Calculated properties

SnCdSTe in Pmm2, on the lattice of CdHgSTe; HSE06; lowest optical phonon at the zone centre (negative if imaginary): -44.98 cm⁻¹
Ga2CaO4 in Cmcm, on the lattice of CaIn2O4; r2SCAN; lowest optical phonon at the zone centre (negative if imaginary): -271.5 cm⁻¹; mean electronic relative permittivity: 4.546; long-wavelength refractive index (mean over directions): 2.132; vs lab value: unstrained Ga2CaO4 (phase not stated): refractive index 1.751 (at 589 nm, least principal value)